According to GGA-PBEsol, trigonal Sc₂AlRu₃ (P3̄m1) (remark: doubtful: it includes the strain energy of another functional's geometry) has a formation energy referenced to the Pm3̄m phases of ScRu and AlRu of 10.70 meV atom⁻¹.